DFT results

According to r2SCAN meta-GGA, AlN in #186 (wurtzite structure, in compression along [10-10], other stresses relaxed) has a strain perpendicular to both the compression axis and [1̄21̄0] at 0.8% axial shortening of 0.1 %, a strain perpendicular to both the compression axis and [1̄21̄0] at 2% axial shortening of 0.4 %, a strain perpendicular to both the compression axis and [1̄21̄0] at 4% axial shortening of 0.6 %, a strain perpendicular to both the compression axis and [1̄21̄0] at 6% axial shortening of 0.8 %, a strain perpendicular to both the compression axis and [1̄21̄0] at 8% axial shortening of 1.0 % and a strain perpendicular to both the compression axis and [1̄21̄0] at 10% axial shortening of 0.9 %.
According to r²SCAN on PBEsol geometries, random substitution of nitrogen by oxygen in TaN in #187 (11.8 per 100 lattice sites, or 24% of the N sites) has an electronic density of states at the Fermi energy, N(EF) of 0.32 states/(eV atom).
At the PBEsol ΔSCF on r²SCAN+rVV10 geometries level, a Cl atom (bonded to Cl, and to Hf of the surface) of intact adsorbed Cl2 on hydroxylated m-HfO₂(1̄11) with terminal and bridging OH coverages of 2.3 and 2.3 nm⁻² (coverage 0.76 per nm²) (remark: its lab check passed, but had no case like this; less sure, as electrons probably drifted into a level that the hole pulls down) shows a Cl 2p3/2 core ionization energy (relative to the vacuum level of the surface with no adsorbate, calibrated using one experimental peak) of 205.44 eV.
According to LAK on r²SCAN geometries, an O atom (neighbours In at 2.11 Å (which has 4 O), In at 2.14 Å (6 O), In at 2.20 Å (5 O), In at 2.21 Å (6 O); 2.64 Å from the defect) at an O vacancy (charge +1; the missing O was bonded to 4 In; nearest metals In at 2.2 Å, In at 2.2 Å, In at 2.3 Å, In at 2.3 Å and In at 3.4 Å) in amorphous In-Ga-Zn oxide (In:Ga:Zn = 10:1:1) (remark: not checked against measurements; a learned potential made the glass; it may ionize in a larger cell; this form is never the stable one in HSE06) has a Fermi contact coupling A_iso of ¹⁷O of -64.6 MHz, a smallest-magnitude principal value of the ¹⁷O hyperfine tensor of -56.5 MHz, a principal ¹⁷O HFCC (middle in magnitude) of -56.7 MHz and a largest-magnitude principal component of the oxygen-17 hyperfine interaction of -80.6 MHz.
According to RPBE-D3//r²SCAN+rVV10, CF4 adsorbed on bare rutile TiO2(110) (coverage 0.87 per nm², intact) (remark: not checked against measurements; depends on the slab's thickness) has a ΔE_ads (negative means binding) of -0.15 eV.
At the r2SCAN meta-GGA level, the Hf_{In}-Oᵢ complex in cubic In₂O₃ (charge +1, on the In site with 6 O at 2.13 to 2.23 Å) (remark: such values missed their lab check, which had only other elements) shows an In 3d binding energy shift relative to defect-free bulk in the initial-state approximation (single atom 3.0 Å from the defect centre) of 0.53 eV, an In 3d binding energy shift relative to defect-free bulk in the initial-state approximation (single atom 3.2 Å from the defect centre) of 0.24 eV, an In 3d binding energy shift relative to defect-free bulk in the initial-state approximation (single atom 3.4 Å from the defect centre) of 0.39 eV, an In 3d binding energy shift relative to defect-free bulk in the initial-state approximation (single atom 3.6 Å from the defect centre) of 0.42 eV and an In 3d binding energy shift relative to defect-free bulk in the initial-state approximation (single atom 3.9 Å from the defect centre) of 0.42 eV.
At the optB88-vdW on rev-vdW-DF2 geometries level, an ordered monolayer of the phosphonic acid C12H24F3O3P (R-PO(OH)2 → RPO3H* + H*, R = 12,12,12-trifluorododecyl, H* on a surface anion) on clean (001) surface of monoclinic WO₃ (1.84 molecules per nm², 1 per cell) (remark: not checked against measurements; protons moved, so the layer isn't quite the equation's product) shows a monolayer formation energy per molecule from the uncoated substrate and the vapor (negative values favorable) of -3.41 eV.
According to r²SCAN on HSE06 geometries, a Fe_{Si} center in 4H-SiC (4H polytype, charge -1, spin 5/2, on the hexagonal site of Si, about C3v symmetry, nucleus: Si with 4 C at 1.85 to 1.89 Å, 3.09 Å from the atom with the most spin, mean of 3 alike) (remark: the isotropic part lacks core polarization) has a Si-29 contact hyperfine constant of -4.84 MHz and a ²⁹Si anisotropic hyperfine parameter b (with A∥ = a + 2b) of -0.60 MHz.
At the transition-state theory on rev-vdW-DF2//r²SCAN+rVV10 level, the reaction Mo(NtBu)2(NMe2)2 → Mo(NtBu)2(NMe2)* + NMe2* (Mo(NtBu)2(NMe2)2 = bis(tert-butylimido)bis(dimethylamido)molybdenum) at a full inhibitor layer of pyridine (bound by pyridine → C5H4N* + ½ H2; 4.5 per nm²) on clean TiN(100) (1.78 nm² cell, gas at 10 Pa) (remark: not checked against measurements; a structure isn't fully relaxed; from a constrained structure, not a true saddle; the final products' energy is unknown; with estimated vibrations) shows a base-10 logarithm of the per-site net rate in s⁻¹ at 150 °C, assuming no competing reactions of -50.8, a base-10 logarithm of the per-site net rate in s⁻¹ at 250 °C, assuming no competing reactions of -42.5 and a base-10 logarithm of the per-site net rate in s⁻¹ at 350 °C, assuming no competing reactions of -36.8.
At the harmonic transition-state theory on RPBE//rev-vdW-DF2 level, H elimination from cyclo[CCHCHCHCH]* to give cyclo[CCCHCHCH]* + H* on the Si-terminated (011) face of PtSi (b < a < c) shows a 200 °C forward rate constant, log10(k/s⁻¹) of 1.1, a 300 °C forward rate constant, log10(k/s⁻¹) of 3.2, a 400 °C forward rate constant, log10(k/s⁻¹) of 4.7 and a log10 of the backward rate constant in site⁻¹ s⁻¹ at 300 °C and unit coverages of 1.8.
At the r²SCAN ΔSCF level, the nearest metal to an H on metal at interstitial H (charge -1) in a-In-Zn-O (cation ratio In:Zn = 1:1) (remark: not checked against measurements; a learned potential made the glass; some sites may ionize in a larger cell; some sites include a lasting rearrangement of the glass; most sites probably have a lower form) shows a 1-standard-deviation spread of the Zn 2p XPS chemical shift over the 10 sites at which that atom is zinc of 0.27 eV.
At the r²SCAN+rVV10 level, the reaction BCl3(g) + H* → BCl2* + HCl(g) (exchange with a surface group; the two bonds swap partners) at a surface Si atom at a step's edge on H-covered Si(001)-2×1 with unrebonded SB steps (4.73 nm² cell) shows a bond distance of the new B-Si bond in the product state of 2.00 angstrom.
At the r²SCAN+rVV10 level, HfF₄ precursor or reactant on an unpassivated α-MoO₃(010) surface (coverage 0.77 per nm², intact) shows a slab deformation energy of 0.08 eV, an adsorbate strain energy (distortion/interaction analysis) of 0.16 eV, an interaction energy of the deformed adsorbate and surface of -1.16 eV, a ΔEc,nl on adsorption (nonlocal dispersion term) of -0.32 eV, a change in vibrational zero-point energy (ZPE) due to adsorption of 0.02 eV and a top harmonic vibrational wavenumber of the adsorbate of 669 cm⁻¹.
At the r2SCAN meta-GGA level, interstitial O in non-crystalline In-Ga oxide of metal ratio In:Ga = 1:1 (charge -1, with O bonded to Ga at 1.99 Å, In at 2.11 Å, In at 2.12 Å, In at 2.32 Å) (remark: a learned potential made the glass) shows a net Bader charge of that oxygen atom of -1.30 e.
At the r²SCAN+rVV10 level, B1-phase Al₀.₇₅Sc₀.₂₅N with Ca occupying 2.08% and Hf occupying 2.08% of cation sites (stress-free, one quasi-random Al34Sc12HfCaN48 cell) (remark: not checked against measurements) shows a unit-cell dimension a of 4.203 angstrom.
According to RPBE//r²SCAN+rVV10, the reaction 1/2 Cl2(g) → Cl(surface) on initially bare RuAl(110), after adsorbing 4.0 Cl per nm² (1.00 nm² cell) (remark: r2SCAN+rVV10 missed its lab check; r2SCAN+rVV10's magnetism here may be an artefact) has an average reaction energy from zero to this coverage of -1.80 eV and a mean energy of reaction for raising the coverage from 1.0 per nm² to this value of -1.80 eV.
According to harmonic transition-state theory on optB88-vdW//rev-vdW-DF2, the reaction AlH(N(CH3)3)* → AlH* + N(CH3)3* on Al-terminated θ-CuAl2(001) (remark: the same calculation in rev-vdW-DF2 missed its lab check on barriers) has a 200 °C forward rate constant, log10(k/s⁻¹) of 8.3, a 300 °C forward rate constant, log10(k/s⁻¹) of 9.2, a 400 °C forward rate constant, log10(k/s⁻¹) of 9.8 and a log10 of the backward rate constant in site⁻¹ s⁻¹ at 300 °C and unit coverages of 8.8.
According to r2SCAN meta-GGA, the recoil ejection of SiH from the surface of (100)-oriented Si₀.₅Ge₀.₅ (2×1 surface reconstruction, termination of 1 H/dimer atom) (kick 25° from the outward normal at a random open azimuth to the group SiH as a whole, which has 3 Si-Ge bonds to the surface and whose Si lies 1.47 Å below the highest atom, 1.22 nm² cell at 0 K) (remark: not checked against measurements) has an unrelaxed removal energy of neutral SiH (all atoms fixed) of 6.52 eV.
According to DD-RSH-CAM, a Naᵢ center in YAG (Y₃Al₅O₁₂) in #230 (remark: a lower state may be missing; the carriers may be the host's own; a further charge may be stable; this method missed its lab check) has a most positive thermodynamically stable charge state of 1 e and a lowest charge state that is stable of 0.00 e.
According to r2SCAN meta-GGA, an In atom (with a share of the trapped electrons; neighbours O at 2.08, 2.10 and 2.12 Å; nearest metal In at 2.90 Å; 3.64 Å from the defect) at interstitial H (charge -1; as a hydroxyl; nearest metals Ga at 2.3 Å, In at 2.6 Å, Ga at 2.7 Å, In at 3.0 Å and Ga at 3.5 Å) in a-In-Ga-O (cation ratio In:Ga = 2:1) (remark: such values missed their lab check, which had only other elements; a learned potential made the glass; it may ionize in a larger cell; metals trap two of the electrons, and in HSE06 such forms are almost never as stable as charge +1; includes a lasting rearrangement of the glass) has a quadrupole coupling constant C_Q of ¹¹⁵In of 192 MHz and an electric field gradient asymmetry parameter of 0.33.
At the r2SCAN meta-GGA level, N vacancy close to the GaN(11̄00)/SiO₂ interface (0.5 Å into the GaN from interface 1, total charge +1, reaction: the N vacancy + H2 → 2 H on its cations) (remark: one path at one site in one model; the start is hardly a minimum; the reactants have a lower arrangement; the start differs between HSE06 and r2SCAN; not checked against measurements) shows a forward reaction barrier of 0.00 eV and a reaction energy (negative = exothermic) of -1.83 eV.
According to r2SCAN meta-GGA, an O atom (bonded to 2 In and 1 Ga; 3.45 Å from the defect) at interstitial H (charge -1; as a hydroxyl; nearest metals Ga at 2.4 Å, In at 2.8 Å, In at 2.9 Å, In at 3.1 Å and Ga at 3.1 Å) in a-In–Ga–Zn–O with cation ratio In:Ga:Zn = 3:2:1 (remark: such values missed their lab check; a learned potential made the glass; metals trap two of the electrons, and in HSE06 such forms are almost never as stable as charge +1; includes a lasting rearrangement of the glass) has an electric quadrupole coupling constant C_Q of the O-17 nucleus of 4.99 MHz and an electric field gradient asymmetry parameter of 0.51.
According to PBE0-D3(BJ)//ωB97X-D3(BJ), the gas-phase ion-pair formation e⁻ + Nb(NEt2)3 → Nb(NEt2)2⁻ + NEt2⁺ (rearranged) + e⁻ (remark: not checked against measurements) has a 0 K thermochemical limit for the reaction of 8.17 eV.
At the PBE0-D3(BJ)//ωB97X-D3(BJ) level, the abstraction SiF₄(g) + H(g) → SiF₃(g) + HF(g) shows a 298 K reaction enthalpy of 108.4 kJ/mol.